Simulation summary

At the r2SCAN level, Be2SnSiN4 (Pc) shows a ΔE_f of -0.91 eV atom⁻¹.
According to r2SCAN, monoclinic FeRh6B3 (Cm) has a ΔE_f of -0.29 eV atom⁻¹.
At the r²SCAN+rVV10 level, T2-MgAl2C2 shows a ΔE_f of -0.20 eV atom⁻¹.
At the r²SCAN+rVV10 level, cubic lutetium digermanate shows a ΔE_f of -2.92 eV atom⁻¹.
According to HSE06, monoclinic BiTaO4 (bismuth orthotantalate) (C2/c) has a ΔE_f of -2.25 eV atom⁻¹.
At the PBE0 level, orthorhombic BaSc2O4 (Cmcm) shows a ΔE_f of -3.38 eV atom⁻¹.
According to HSE06, monoclinic SiP (silicon monophosphide) (C2/m) has a ΔE_f of -0.19 eV atom⁻¹. Experimentally, SiP (Cmc21) has a formation enthalpy of -15 kcal/mol.
According to r2SCAN, Ho3Ac(OH)12 (Cm) has a ΔE_f of -2.09 eV atom⁻¹.
According to r2SCAN, tetragonal Sc2Hf8Sn2N9 (P4/mmm) has a ΔE_f of -1.71 eV atom⁻¹.
According to r²SCAN+rVV10, TiMoN4H2 (Pm) has a ΔE_f of -0.62 eV atom⁻¹.
At the r²SCAN+U level, rhombohedral CuVWO6 (R3) shows a ΔE_f of -1.90 eV atom⁻¹.
According to r2SCAN, orthorhombic Ta3B4 (Immm) has a ΔE_f of -0.83 eV atom⁻¹.
According to r2SCAN, Al2(NH)(NH2)N (P21) has a ΔE_f of -0.95 eV atom⁻¹.
At the PBEsol level, rhombohedral Ti8C3N4 (R-3m) shows a ΔE_f of -1.47 eV atom⁻¹.
At the r2SCAN level, tetragonal HgInAlS4 (I-4) shows a ΔE_f of -0.80 eV atom⁻¹.
According to r2SCAN, rhombohedral Ir5Pd2 (R-3m) has a ΔE_f of 0.03 eV atom⁻¹.